{"compound": "monoclinic hafnium dioxide", "space_group": "P2₁/c", "system": "fluorine–strontium complex (F(O)–Sr(Hf)), charge 0, spin 1/2, on the O site with 3 Hf at a mean 2.08 Å, about C1 symmetry, nucleus: O with 2 Hf at 2.03 to 2.10 Å, 1 O at 2.09 Å and 1 Sr at 2.37 Å, with the most spin", "method": "r²SCAN on HSE06 geometries", "remark": "this charge is never the stable one", "quadrupole coupling eQVzz/h of ¹⁷O [MHz]": -8.39, "net spin on the atom (in its Voronoi cell) [electrons]": 0.531}